Computed values

When a zero-bias junction of w-Al₀.₆₇Sc₀.₃₃N(0001) with Nb-terminated NbN(111) on both sides (8-cation-layer film, minority cations ordered in zigzag chains, NaCl-type NbN electrodes strained to the film's lattice, monodomain, sharp interfaces) is calculated with RPBE on r²SCAN+rVV10 geometries (remark: not checked against measurements; the electrode is strained by up to 5.0%; a band edge may be pinned at the Fermi level), the out-of-plane electric field in the film (negative when opposite to the polarization) is -3.4 MV/cm.

We ran PBEsol on r²SCAN+rVV10 geometries on tetragonal (P4mm) BaTiO₃(001) sandwiched between RuO₂-terminated SrRuO₃(001) electrodes under short-circuit conditions (17 cation planes thick, ending in BaO, cubic perovskite SrRuO3 strained to fit the film, abrupt single-domain model, with La in place of all the outermost cations at its top interface, polarized away from the top interface, reached by spontaneous reversal from the opposite polarity) (remark: not checked against measurements; sensitive to spin; a band edge is near the Fermi level in r2SCAN+rVV10, so carriers may spill into the film) and found that its out-of-plane electric field in the film (negative when opposite to the polarization) is -0.7 MV/cm.

When a wurtzite GaN(0001) thin film sandwiched between CoAl(110) electrodes under short-circuit conditions (8 cation layers thick, CsCl-type CoAl strained to match the film, abrupt interfaces, single domain) is calculated with RPBE on r²SCAN+rVV10 geometries (remark: not checked against measurements; sensitive to spin), the out-of-plane electric field in the film (negative when opposite to the polarization) is 4.3 MV/cm.

We ran LDA on r²SCAN+rVV10 geometries on a tetragonal P4mm BaTiO₃(001) ferroelectric capacitor with Pd(001) electrodes under short-circuit boundary conditions (17 cation planes thick, ending in TiO2, fcc Pd strained to fit the film, abrupt single-domain model) (remark: not checked against measurements; carriers spilled into the film in r2SCAN+rVV10, so barriers and fields reflect a pinned band edge, not the interface) and found that its out-of-plane electric field in the film (negative when opposite to the polarization) is -1.6 MV/cm.

When a tetragonal P4mm BaTiO₃(001) slab between two Ir-terminated IrAl(001) contacts held at the same potential (16 cation planes thick, ending in TiO2 below and BaO above, CsCl-type IrAl strained to fit the film, abrupt single-domain model, polarized toward the top interface) is calculated with TASK on r²SCAN+rVV10 geometries (remark: not checked against measurements; the electrode is strained by up to 6.2%), the out-of-plane electric field in the film (negative when opposite to the polarization) is 1.2 MV/cm.

When a shorted capacitor of tetragonal (P4mm) PbTiO3 (001) between SrO-ended SrRuO3(001) electrodes (17 cation planes thick, ending in TiO2, cubic perovskite SrRuO3 strained to fit the film, abrupt single-domain model, with Al in place of all the outermost cations at its top interface, polarized toward the top interface, reached by spontaneous reversal from the opposite polarity) is calculated with LDA on r²SCAN+rVV10 geometries (remark: not checked against measurements; sensitive to spin; carriers spilled into the film in r2SCAN+rVV10, so barriers and fields reflect a pinned band edge, not the interface), the out-of-plane electric field in the film (negative when opposite to the polarization) is -2.7 MV/cm.

When a wurtzite AlN(0001) capacitor with Re(0001) electrodes under short-circuit boundary conditions (8 cation planes thick, hcp Re strained to fit the film, abrupt single-domain model) is calculated with RPBE on r²SCAN+rVV10 geometries (remark: not checked against measurements), the out-of-plane electric field in the film (negative when opposite to the polarization) is 1.6 MV/cm.

When a tetragonal P4mm KNbO₃(001) slab between two Rh-terminated RhAl(001) contacts held at the same potential (ferroelectric thickness 17 cation layers, NbO₂ terminal planes, CsCl-structure RhAl contacts strained to match the film, ideally abrupt interfaces, one domain) is calculated with PBEsol on r²SCAN+rVV10 geometries (remark: not checked against measurements; the electrode is strained by up to 5.6%; sensitive to the k-mesh; carriers spilled into the film in r2SCAN+rVV10, so barriers and fields reflect a pinned band edge, not the interface), the out-of-plane electric field in the film (negative when opposite to the polarization) is -1.1 MV/cm.

When a shorted capacitor of polar (Pca21) Hf0.5Zr0.5O2 (001) between Ti-ended TiN(111) electrodes (8 cation planes thick, ordered alloy, rock-salt TiN strained to fit the film, abrupt single-domain model, polarization counted from cubic fluorite, with Ti in place of all the outermost cations at its top interface, polarized away from the top interface) is calculated with TASK on r²SCAN+rVV10 geometries (remark: not checked against measurements; the film became distorted at an interface), the out-of-plane electric field in the film (negative when opposite to the polarization) is -5.3 MV/cm.

When a short-circuited Ru(0001)/Hf₀.₅Zr₀.₅O₂(111)/Ru(0001) capacitor with a polar Pca2_1 film (6 cation layers, ordered alloy, hcp Ru strained to match the film, abrupt interfaces, single domain, P referenced to cubic fluorite, 1/2 extra O per outermost cation at the top interface, P pointing toward that interface) is calculated with LDA on r²SCAN+rVV10 geometries (remark: not checked against measurements), the out-of-plane electric field in the film (negative when opposite to the polarization) is 3.3 MV/cm.

We ran r²SCAN+rVV10 on a zero-bias junction of w-Al₀.₆₇Sc₀.₃₃N(0001) with Ti-terminated TiN(111) on both sides (8 cation planes thick, ordered alloy with zigzag chains of the rarer cation, at +2% biaxial strain, rock-salt TiN strained to fit the film, abrupt single-domain model) (remark: not checked against measurements) and found that its out-of-plane electric field in the film (negative when opposite to the polarization) is 6.1 MV/cm.

We ran r²SCAN+rVV10 on a short-circuited CoSi₂(001)/Hf₀.₅Zr₀.₅O₂(001)/CoSi₂(001) capacitor with a ferroelectric Pca2_1 film and Si-terminated electrodes (8 cation planes thick, ordered alloy, fluorite-type CoSi2 strained to fit the film, abrupt single-domain model, polarization counted from cubic fluorite, with 1 O removed for each outermost cation at its top interface, polarized away from the top interface) (remark: not checked against measurements; the electrode is strained by up to 5.1%) and found that its out-of-plane electric field in the film (negative when opposite to the polarization) is 0.0 MV/cm.

We ran TASK on r²SCAN+rVV10 geometries on a tetragonal P4mm PbTiO₃(001) ferroelectric capacitor with Pt(001) electrodes under short-circuit boundary conditions (17 cation planes thick, ending in PbO, fcc Pt strained to fit the film, abrupt single-domain model, with Ca in place of all the outermost cations at its top interface, polarized away from the top interface) (remark: not checked against measurements) and found that its out-of-plane electric field in the film (negative when opposite to the polarization) is -2.1 MV/cm.

We ran PBEsol on r²SCAN+rVV10 geometries on a short-circuited W(110)/Hf₀.₅Zr₀.₅O₂(001)/W(110) capacitor with a polar Pca2_1 film (thickness 6 cation planes, chemically ordered alloy, bcc-W strained in plane to the ferroelectric, atomically sharp interfaces, monodomain, polarization with respect to the cubic fluorite phase) (remark: not checked against measurements; the film is so thin that its interfaces distort its middle) and found that its out-of-plane electric field in the film (negative when opposite to the polarization) is 1.8 MV/cm.

When a zero-bias junction of w-Ga₀.₆₇Sc₀.₃₃N(0001) with N-terminated NbN(111) on both sides (8-cation-layer film, minority cations ordered in zigzag chains, NaCl-type NbN electrodes strained to the film's lattice, monodomain, sharp interfaces) is calculated with RPBE on r²SCAN+rVV10 geometries (remark: not checked against measurements; the electrode is strained by up to 6.2%; an electrode reconstructed), the out-of-plane electric field in the film (negative when opposite to the polarization) is -2.9 MV/cm.

When a short-circuited VN(111)/ZrO₂(001)/VN(111) capacitor with a polar Pca2_1 film and V-terminated electrodes (film thickness 8 cation planes, misfit strain taken up by rock-salt VN, sharp interfaces, no domain walls, P measured from cubic fluorite) is calculated with RPBE on r²SCAN+rVV10 geometries (remark: not checked against measurements; the electrode is strained by up to 5.0%), the out-of-plane electric field in the film (negative when opposite to the polarization) is 1.2 MV/cm.

We ran LDA on r²SCAN+rVV10 geometries on a shorted capacitor of tetragonal (P4mm) BaTiO3 (001) between Ir(001) electrodes (16 cation planes thick, ending in TiO2 below and BaO above, fcc Ir strained to fit the film, abrupt single-domain model, polarized away from the top interface) (remark: not checked against measurements; carriers spilled into the film in r2SCAN+rVV10, so barriers and fields reflect a pinned band edge, not the interface) and found that its out-of-plane electric field in the film (negative when opposite to the polarization) is -0.4 MV/cm.

We ran r²SCAN+rVV10 on a short-circuited Ir(111)/Hf₀.₅Zr₀.₅O₂(001)/Ir(111) capacitor with a polar Pca2_1 film (8-cation-plane slab with ordered cations, fcc Ir epitaxially strained to the slab, atomically abrupt contacts, no domain walls, zero of polarization at cubic fluorite) (remark: not checked against measurements; the electrode is strained by up to 6.7%) and found that its out-of-plane electric field in the film (negative when opposite to the polarization) is 0.6 MV/cm.

When a tetragonal P4mm BaTiO₃(001) ferroelectric capacitor with Al(001) electrodes under short-circuit boundary conditions (17 cation planes thick, ending in TiO2, fcc Al strained to fit the film, abrupt single-domain model) is calculated with r²SCAN+rVV10 (remark: not checked against measurements; carriers spilled into the film in r2SCAN+rVV10, so barriers and fields reflect a pinned band edge, not the interface), the out-of-plane electric field in the film (negative when opposite to the polarization) is 0.0 MV/cm.

When a short-circuited metal-insulator-metal stack of W(110), tetragonal P42/nmc ZrO₂(100) and W(110) (8 cation planes thick, clamped to the polar phase's lattice, pseudocubic indices, fourfold axis in the plane along the polar phase's long axis, bcc W strained to fit the film, abrupt single-domain model) is calculated with RPBE on r²SCAN+rVV10 geometries (remark: not checked against measurements), the magnitude of the film's internal electric field along the surface normal is 0.4 MV/cm.

When a shorted capacitor of polar (Pca21) HfO2 (111) between Rh(111) electrodes (6 cation planes thick, fcc Rh strained to fit the film, abrupt single-domain model, polarization counted from cubic fluorite) is calculated with RPBE on r²SCAN+rVV10 geometries (remark: not checked against measurements), the out-of-plane electric field in the film (negative when opposite to the polarization) is 0.6 MV/cm.

When a wurtzite Al₀.₆₇Sc₀.₃₃N(0001) capacitor with short-circuited Pt(111) electrodes (8 cation planes thick, ordered alloy with zigzag chains of the rarer cation, fcc Pt strained to fit the film, abrupt single-domain model, with 2/3 N added for each outermost cation at its top interface, polarized away from the top interface) is calculated with PBEsol on r²SCAN+rVV10 geometries (remark: not checked against measurements; an electrode reconstructed), the out-of-plane electric field in the film (negative when opposite to the polarization) is -1.0 MV/cm.

We ran PBEsol on r²SCAN+rVV10 geometries on a wurtzite-structured AlN(0001) thin film with nitrogen-terminated MoN(0001) top and bottom electrodes shorted together (8 cation layers thick, NiAs-type MoN strained to match the film, abrupt interfaces, single domain) (remark: not checked against measurements; an electrode reconstructed) and found that its out-of-plane electric field in the film (negative when opposite to the polarization) is 4.1 MV/cm.

When a tetragonal P4mm PbZr₀.₅Ti₀.₅O₃(001) ferroelectric capacitor with Al(001) electrodes under short-circuit boundary conditions (17 cation planes thick, ending in (Zr,Ti)O2, ordered alloy, fcc Al strained to fit the film, abrupt single-domain model) is calculated with r²SCAN+rVV10 (remark: not checked against measurements; carriers spilled into the film in r2SCAN+rVV10, so barriers and fields reflect a pinned band edge, not the interface), the out-of-plane electric field in the film (negative when opposite to the polarization) is 2.6 MV/cm.